{"compound": "Sr6TeSe3S2", "space_group": "#12", "system": "T/K = 300", "method": "r2SCAN+rVV10", "third-order anharmonic force in classically sampled thermal configurations as a percent of the harmonic force": 18, "Γ_4ph as a percentage of Γ_total for heat-carrying phonons": 8, "percent of lattice heat conduction due to interband phonon tunneling": 4}
{"compound": "KYbSiS4", "space_group": "P21", "system": "at 600 K", "method": "r²SCAN", "third-order anharmonic force in classically sampled thermal configurations as a percent of the harmonic force": 27, "Γ_4ph as a percentage of Γ_total for heat-carrying phonons": 16, "percent of lattice heat conduction due to interband phonon tunneling": 25}
{"compound": "Sr5Bi2O2", "space_group": "#123", "system": "T/K = 300", "method": "r2SCAN+rVV10", "third-order anharmonic force in classically sampled thermal configurations as a percent of the harmonic force": 17, "Γ_4ph as a percentage of Γ_total for heat-carrying phonons": 8, "percent of lattice heat conduction due to interband phonon tunneling": 6}
{"compound": "RuBi4I2", "space_group": "#87", "system": "T/K = 600", "method": "r2SCAN+rVV10", "third-order anharmonic force in classically sampled thermal configurations as a percent of the harmonic force": 26, "Γ_4ph as a percentage of Γ_total for heat-carrying phonons": 24, "percent of lattice heat conduction due to interband phonon tunneling": 19}
{"compound": "Ba3LaRuIrO9", "space_group": "#186", "system": "T/K = 300", "method": "r²SCAN", "third-order anharmonic force in classically sampled thermal configurations as a percent of the harmonic force": 17, "Γ_4ph as a percentage of Γ_total for heat-carrying phonons": 13, "percent of lattice heat conduction due to interband phonon tunneling": 35}
{"compound": "MgZnPdF6", "space_group": "#163", "system": "T/K = 300", "method": "r²SCAN", "third-order anharmonic force in classically sampled thermal configurations as a percent of the harmonic force": 22, "Γ_4ph as a percentage of Γ_total for heat-carrying phonons": 7, "percent of lattice heat conduction due to interband phonon tunneling": 6}
{"compound": "BaYbSi4N7", "space_group": "P63mc", "system": "at 600 K", "method": "r²SCAN", "third-order anharmonic force in classically sampled thermal configurations as a percent of the harmonic force": 17, "Γ_4ph as a percentage of Γ_total for heat-carrying phonons": 4, "percent of lattice heat conduction due to interband phonon tunneling": 8}
{"compound": "alpha-NiMoO4", "space_group": "C2/m", "system": "at 600 K", "method": "r2SCAN+U", "third-order anharmonic force in classically sampled thermal configurations as a percent of the harmonic force": 20, "Γ_4ph as a percentage of Γ_total for heat-carrying phonons": 14, "percent of lattice heat conduction due to interband phonon tunneling": 24}
{"compound": "Sr3P2", "space_group": "I-42d", "system": "at 300 K", "method": "r2SCAN+rVV10", "third-order anharmonic force in classically sampled thermal configurations as a percent of the harmonic force": 17, "Γ_4ph as a percentage of Γ_total for heat-carrying phonons": 6, "percent of lattice heat conduction due to interband phonon tunneling": 22}
{"compound": "ScSbS3", "space_group": "#11", "system": "T/K = 600", "method": "r2SCAN+rVV10", "third-order anharmonic force in classically sampled thermal configurations as a percent of the harmonic force": 25, "Γ_4ph as a percentage of Γ_total for heat-carrying phonons": 8, "percent of lattice heat conduction due to interband phonon tunneling": 10}
{"compound": "Na2Ca3Si3O10", "space_group": "#15", "system": "T/K = 600", "method": "r²SCAN", "third-order anharmonic force in classically sampled thermal configurations as a percent of the harmonic force": 20, "Γ_4ph as a percentage of Γ_total for heat-carrying phonons": 13, "percent of lattice heat conduction due to interband phonon tunneling": 33}
{"compound": "Ba2RhNbO6", "space_group": "P63/mmc", "system": "at 600 K", "method": "r²SCAN", "third-order anharmonic force in classically sampled thermal configurations as a percent of the harmonic force": 20, "Γ_4ph as a percentage of Γ_total for heat-carrying phonons": 13, "percent of lattice heat conduction due to interband phonon tunneling": 27}